P, sheet / PET-OMAD-S (machine-learned potential) / mean in-plane Young's modulus of the sheet 54.10 N/m
Ga1 N1, nanosheet / GFN1-xTB (tight binding) / mean in-plane Young's modulus of the sheet 59.49 N/m
Si, sheet / DFT (PBEsol) / mean in-plane Young's modulus of the sheet 70.37 N/m
Hf1 S4 Ti1, nanosheet / r2SCAN meta-GGA / mean in-plane Young's modulus of the sheet 84.75 N/m
Sb2 Se2 Sn1 Te2, nanosheet / DFT (PBE) / mean in-plane Young's modulus of the sheet 79.45 N/m
Cd2 S1 Se1, nanosheet / DFT (PBEsol) / mean in-plane Young's modulus of the sheet 64.64 N/m
Ge1 Sc2 Se2 Te2, nanosheet / DFT (PBE) / mean in-plane Young's modulus of the sheet 86.48 N/m
Hf3 S8 Sn1, nanosheet / DFT (PBE) / mean in-plane Young's modulus of the sheet 64.85 N/m
PbI2, sheet / revPBE / mean in-plane Young's modulus of the sheet 13.53 N/m
Mo1 S4 W1, nanosheet / DFT (PBEsol) / mean in-plane Young's modulus of the sheet 140.5 N/m
C, nanosheet / r2SCAN meta-GGA / mean in-plane Young's modulus of the sheet 360.6 N/m
S2 Sn1, nanosheet / DFT (PBE) / mean in-plane Young's modulus of the sheet 65.19 N/m
In1 Se1, nanosheet / DFT (PBEsol) / mean in-plane Young's modulus of the sheet 51.04 N/m
Pb1 Se1, nanosheet / DFT (PBEsol) / mean in-plane Young's modulus of the sheet 53.02 N/m
Bi1 Sb1 Se3, nanosheet / PET-MAD-S 1.6 (machine-learned potential) / mean in-plane Young's modulus of the sheet 53.32 N/m
GeAs2STe3, sheet / DFT-LDA / mean in-plane Young's modulus of the sheet 110.8 N/m